{"compound": "boundary diffusion of Ni in hcp Ru along the (10-12)[1-210] symmetric tilt boundary", "method": "r²SCAN", "remark": "this method missed its lab check; may depend on the cell's width", "migration barrier of the Ni interstitial or interstitialcy (along [10-1-1]) [eV]": 2.53}